Computed values

PET-OMat-S (machine-learned potential) gives monoclinic As₆BiGa₆In₂P (Pm) an energy of formation of -0.2 eV/atom.
r²SCAN gives La2IrRhAu (Pm) a volume of 23 Å³/atom.
r²SCAN gives a neutral Cu vacancy defect (next to 10 Cu and 2 Sn) in tetragonal Cu₈Sn (I4/mmm) (27-atom simulation cell, Cu-rich chemical potentials) a defect formation energy of 0.6 eV.
r²SCAN predicts that the (100) face of monoclinic AuLa₈Zn₂ (C2/m) (slab thickness = 9.0 Å) has a work function of 2.9 eV.
OFR2 gives the (100) face of orthorhombic CdO₃Sr₂ (Immm) (slab thickness = 10.6 Å) (remark: doubtful: it includes the strain energy of another functional's geometry) a surface energy of 1.3 J/m2.
HSE12s gives the (100) face of monoclinic AsGaMg (C2) (slab thickness = 7.4 Å) a theoretical band gap of 0.5 eV.
rMGGAC gives the (100) face of tetragonal Mg₂Rh₂Sr (P4/mbm) (slab thickness = 3.9 Å) a density of states within about 0.2 eV of the Fermi level of 0.347 states/eV per atom.
EAM (force field) gives tetragonal Au₄CoMg₆Ni (I4/mmm) (remark: doubtful: it relaxed to a cell whose proportions differ from the given one's by over 8%) a highest zone-centre vibration of the computed cell of 368.8 cm⁻¹.
GGA-PBEsol predicts that a Tl substitutional on In in rhombohedral CrInO₂ (R3̄m) (sublattice concentration 1/7) has a substitution energy of 0.6 eV.
HSE06 predicts that a Ba substitutional on Rb (next to 3 Cu, 4 K, 4 Rb and 3 Sb) in rhombohedral CuK₂Rb₃Sb₂ (R3̄m) (sublattice concentration 1/12) has a theoretical widest gap near the Fermi level of 1.242 eV and a theoretical gap between filled and empty levels of 0.000 eV.
r2SCANh predicts that orthorhombic Cu₃NbS₂Te₂ (Cmm2) has a theoretical widest gap near the Fermi level of 1.737 eV and a theoretical gap between filled and empty levels of 1.737 eV.
r²SCAN predicts that tetragonal Ca₂N₂Rh (I4/mmm) has a volume of 16 Å³/atom.
LDA gives a Cd substitutional on In in orthorhombic InMgSc₂ (Cmcm) (sublattice concentration 1/12) (remark: doubtful: it includes the strain energy of another functional's geometry) a substitution energy of 0.6 eV.
GGA-PBEsol predicts that a Br substitutional on Se in cubic Bi₂Pt₃Se₂ (I2₁3) (sublattice concentration 1/8) has a density of states within about 0.4 eV of the Fermi level of 0.270 states/eV per atom.
MACE-MPA-0 (machine-learned potential) predicts that the (112̄0) face of rhombohedral CMn₂Zn (R3m) (slab thickness = 4.2 Å) has a surface energy of 2.0 J/m2.
r²SCAN gives the (112̄0) face of trigonal BeHgMgS₃ (P3m1) (slab thickness = 7.7 Å) a mean distance to the nearest neighbour of 2.242 Å, a distance between the film's outermost nuclei of 6.577 Å and a shortest distance between two atoms of 2.038 Å.
GGA-PBEsol predicts that a neutral Ni vacancy (site 1 of 5) in PtNi5GeSi5 (Pm) (24-atom cell, from the pure elements) has a defect formation energy of 1.9 eV.
r²SCAN predicts that a Zn substitutional on Ge (site 2 of 2) in orthorhombic AuGe₃Sr₂ (Fmmm) (sublattice concentration 1/12) has a lattice constant a of 8.657 Å, a lattice constant b of 9.209 Å, a lattice constant c of 15.07 Å, a mean distance from the doped site to its 3 nearest neighbours of 2.459 Å and a change in volume per atom of -0.041 %.
r²SCAN gives the (110) face of orthorhombic MgTe₃Zn₂ (C222₁) (slab thickness = 5.9 Å) a theoretical band gap of 2.5 eV.
r²SCAN predicts that InGa3BP5 (R3m) has a volume of 20 Å³/atom.
SevenNet-0 (machine-learned potential) predicts that a Re substitutional on Mo (next to 8 W) in orthorhombic Mo₄TaW₃ (Pmmm) (sublattice concentration 1/16) has a substitution energy of -0.2 eV.
PET-OMAD-S (machine-learned potential) predicts that a Cd substitutional on Ag (next to 8 Ag and 4 Au) in orthorhombic Ag₂Au (Fddd) (sublattice concentration 1/16) has a substitution energy of -0.3 eV.
r2SCAN+D3(BJ) gives TaNb2WS8 (R3m) a density of states within about 0.4 eV of the Fermi level of 0.507 states/eV per atom.
LDA predicts that Zn substituting for Cr (site 1 of 2) in ScVCr2O6 (R3) (1 in 8) has a net spin moment of the cell of 14 μB and a largest spin moment on one atom of 2.606 μB.